Simulation summary

We ran DFT (r2SCAN) on O at the Σ5 (001) twist grain boundary in fcc Cu (most stable interstitial site, one solute atom per 0.64 nm²) (remark: this method missed its lab check) and found that its solute segregation energy, referenced to an interstitial site in bulk Cu (negative values favour segregation) is -0.85 eV.
When a neutral H atom interacting with a neutral V atom in vacuum (lowest state found, φ defined by V(r) = (Z_1Z_2e²/4πε_0r)φ(r)) is calculated with scalar-relativistic r2SCAN (remark: not checked against measurements; r2SCAN's free V atom has a configuration that isn't the lowest in CCSD(T)), the screening function at r = 0.35 Å is 0.190, the screening function at r = 0.4 Å is 0.153, the screening function at r = 0.45 Å is 0.124, the screening function at r = 0.5 Å is 0.101, the screening function at r = 0.6 Å is 0.0677 and the screening function at r = 0.7 Å is 0.0463.
We ran r2SCAN+rVV10 on the reaction Si-O + NH3 → Si-NH2 + H-O of one molecule with one Si-O bond in OSG network (SiCOH) of composition Si30C10O55H30 with a third as many CH3 groups as silicon atoms (lowest value found among bonds of this type) (remark: this method missed its lab check on reaction energies; the glass is a bond-switching model) and found that its ΔrE relative to the infinitely separated molecule and glass, negative if exoergic is -0.20 eV.
When the gas-phase dissociative ionization e⁻ + Ni(CO)3(thf) → Ni(CO)2(thf)⁺ + CO + 2 e⁻ (thf: tetrahydrofuran) is calculated with B2GP-PLYP-D3(BJ)//ωB97X-D3(BJ) (remark: not checked against measurements; the double hybrid and the other functionals disagree), the thermochemical threshold at 0 K is 9.44 eV.
When the surface reaction Al(CH3)Cl2_ads → Al(CH3)Cl_ads + Cl_ads on NiAl(110), Al/Ni termination is calculated with r2SCAN+rVV10//rev-vdW-DF2 (remark: the same calculation in rev-vdW-DF2 missed its lab check), the barrier height from the adsorbed reactant to the transition state is 0.34 eV and the ETS relative to the gas-phase reactant is -1.35 eV.
When a neutral Hf atom interacting with a neutral Re atom in vacuum (Re → Hf (at rest), vs. E_lab, classical scattering on the repulsive part of V(r), lowest state found) is calculated with scalar-relativistic r2SCAN (remark: not checked against measurements), the Sn at 204 eV is 502 eV Å², the Sn at 613 eV is 1040 eV Å², the Sn at 2043 eV is 2140 eV Å² and the Sn at 6130 eV is 3840 eV Å².
When SrZrO3 crystallized in a perovskite lattice ((001) epilayer, 0% equibiaxial strain, Pnma, pseudocubic axes chosen so that a ≤ b) is calculated with r2SCAN+rVV10 (remark: not checked against measurements), the lattice parameter a is 4.100 Å, the cell parameter along the b axis is 4.100 Å, the c-axis lattice constant is 4.102 Å, the volume per f.u. is 68.96 Å3, the mean interoctahedral B–X–B bond angle is 155.7 ° and the largest departure of a unit-cell angle from 90° is 0.4 °.
We ran hybrid DFT (HSE06) on O_i in α-alumina (R-3c) (charge +1, spin 1/2, about C1 symmetry, nucleus: O with 4 Al at 1.87 to 2.03 Å, 3.47 Å from the atom with the most spin) and found that its ¹⁷O HFC principal value Aii (lowest in magnitude) is -2.55 MHz, its intermediate-magnitude principal value of the ¹⁷O hyperfine tensor is -2.58 MHz, its ¹⁷O HFC principal value Aii (greatest in magnitude) is -13.6 MHz and its core correction A1c to the ¹⁷O Fermi-contact hyperfine coupling is 2.81 MHz.
We ran ωB97M-V//ωB97X-D3(BJ) on gaseous Ti(SH)2 (name: bis(sulfanyl)titanium) (remark: not checked against measurements) and found that its vertical ionization potential is 7.76 eV, its adiabatic ionisation potential (AIP) is 7.56 eV and its E(neutral) − E(anion) with both at the neutral equilibrium geometry is 1.19 eV.
When a Ga atom (bonded to 4 O at 1.79 to 1.88 Å) in InGaZnO4 in the amorphous phase (undefected host, quenched structure no. 1) is calculated with LAK on r2SCAN geometries (remark: such values missed their lab check; a learned potential made the glass; the sign means little, as η is near 1), the ⁷¹Ga quadrupole coupling C_Q (eQV_zz/h) is -21.4 MHz.
When hcp Ru asymmetric 22° GB (10 -9 -1 7)/(5 -11 6 7) with interstitial O (position 100 in the MLIP stability order of 136 sites (most stable = 1), coverage of 0.84 solute atoms per nm²) is calculated with DFT (r2SCAN), the shortest O–Ru interatomic distance is 1.92 Å, the net atomic charge of the O solute from Bader analysis is -0.98 e and the V_Vor of solute O is 10.0 Å3.
When a Cl atom (bonded to W, and to Al and 2 Ru of the surface) of intact adsorbed WCl6 on pristine RuAl (110) facet (surface concentration Γ = 1.00 nm⁻²) is calculated with PBEsol ΔSCF on r2SCAN+rVV10 geometries (remark: not checked against measurements; at best metastable, as a reacted form is lower), the ΔBE(Cl 2p3/2) vs. Cl bonded to W in WCl6(g) (adsorbate-free surface work function Φ added) is -1.38 eV.